Computed values

Task: estimate the DFT-PBEsol result for In<sub>4</sub>ScAlN<sub>6</sub> [P3m1] (pressurized to 10 GPa).
Answer: volume per atom 13.6 Å³/atom

Task: estimate the DFT (LDA) result for Sr<sub>2</sub>TiRuO<sub>6</sub> [P4/mmm] (remark: doubtful).
Answer: spin polarisation near the Fermi level 7.97 % and largest on-site spin moment 0.139 μ_B